Within GGA-PBEsol, CdHg2Te3 [P3m1] is found to have a lattice parameter a of 4.614 angstrom and a unit-cell edge length c of 11.28 angstrom. the (11-20) SiC surface [R-3m] (d_slab = 4.6 Å) was studied in MACE-MPA-0 (machine-learned potential), where its surface formation energy equals 1.71 J/m^2. In experiments on SiC (hexagonal, P63mc), the mean surface energy is 3 J/m². Within SevenNet-l3i5 (machine-learned potential), Cd5ZnSe3Te3 [Cm] is found to have a Voigt–Reuss–Hill shear modulus of 12.92 GPa, a Hill-averaged Young's modulus of 34.92 GPa, a ν_VRH of 0.351, a longitudinal sound velocity vl (polycrystalline) of 3.227 km/s, an aggregate shear-wave velocity VS of 1.547 km/s and an elastic Debye temperature θD of 163.2 K. Within GGA-PBEsol, RuIrO4 [Cmmm] is found to have a cell volume per atom of 10.4 A^3/atom. Neutral antisite Na on the Sb sublattice (site 2 of 2) in NaSb [P21/c] (Sb-rich environment, 32 atoms per supercell) was studied in r²SCAN, where its E_f equals 1.55 eV. Within RPBE, MgCo6Si4Ge2 [P3m1] (remark: doubtful: it includes the strain energy of another functional's geometry) is found to have an E_f of -0.32 eV atom⁻¹. Within GGA-PBEsol, the (100) ordered W0.4Mo0.6 surface [C2/m] (d_slab = 12.8 Å) is found to have a surface formation energy of 3.39 J/m^2. Within GGA-PBEsol, the (100) ordered Si0.5Ge0.5 surface [Pmma] (9.8-Å-thick slab passivated with hydrogen) is found to have a centre-to-centre vertical distance between the film's highest and lowest atoms other than hydrogen of 7.863 angstrom and a shortest distance between non-H atoms of 2.346 angstrom. Within rev-vdW-DF2, the (11-20) surface of Al2PAs [R3m] (5.9 Å film) is found to have an ionisation energy of 5.61 eV. Within SevenNet-l3i5 (machine-learned potential), K2MgZnF6 [Fm-3m] is found to have a cell volume per atom of 13.7 A^3/atom. BiSb3Se4Te2 [Pm] was studied in PBE+D3(BJ), where its lattice parameter a equals 7.168 angstrom, its cell length b equals 4.128 angstrom, its unit-cell edge length c equals 9.876 angstrom, its crystal density equals 6.706 g/cm³, its mean nearest-neighbor separation equals 2.852 angstrom and its β (conventional cell) equals 103.9 degrees. Within r2SCAN+rVV10, Bi substituting for Sn (site 2 of 2) in ZrSn2SSe5 [P3m1] (1 in 8) (remark: doubtful: it includes the strain energy of another functional's geometry) is found to have a substitution energy E_sub of 1.05 eV. Within SevenNet-l3i5 (machine-learned potential), Sr2ZrTiO6 [Pmm2] is found to have a cell volume per atom of 13.8 A^3/atom. The (010) surface of TiVO4 [Pc] (9.1 Å film) was studied in r²SCAN, where its magnetic moment equals 0.17 Bohr magnetons per atom. A two-dimensional (2D) nanosheet of VAsBr [P3m1] (2 ML) was studied in PBE+D3(BJ), where its magnetic moment equals 0.20 Bohr magnetons per atom. A neutral Ne interstitial defect in YSc2InN4 [Pmm2] ((001) biaxial strain ε = +2% (indexed on the ordered crystal's axes), 32 atoms per cell, elemental reference states) was studied in TPSS (remark: doubtful: it includes the strain energy of another functional's geometry), where its E_f equals 5.85 eV. A two-dimensional (2D) nanosheet of 3R-WS2 [R3m] (5 ML) was studied in PBE+D3(BJ) (remark: doubtful), where its conduction band minimum below the vacuum level equals 4.22 eV. Within revPBE, a neutral Rb vacancy (next to 6 S) in Rb3InS3 [C2/m] (28-atom cell) is found to have a net spin magnetisation per cell of 0.990 Bohr magnetons and a maximum atom-resolved spin moment of 0.165 Bohr magnetons. the (100) ordered Mg0.5Zn0.5Te surface [Pmn21] (d_slab = 6.7 Å) was studied in PW91, where its ionisation energy equals 5.52 eV. Within PBE+D3(BJ), SnSTe [P3m1] is found to have a cell volume per atom of 26.1 A^3/atom. Within SevenNet-0 (machine-learned potential), La3Ti2AlO9 [P-3m1] is found to have an ω_max(Γ) of the simulation cell of 722.8 cm⁻¹. Within PBEsol+U, a Mn dopant on a Ru site in RuGeS [Pmn21] (12.5% Mn doping) is found to have a net spin magnetisation per cell of 3 Bohr magnetons and a maximum atom-resolved spin moment of 3.575 Bohr magnetons. Within GGA-PBEsol, Y3InN4 [Pm-3m] is found to have a cell volume per atom of 14.0 A^3/atom. Within BLYP, L12 Ag3In is found to have a Fermi-surface average of vF of 11.86 10⁵ m/s.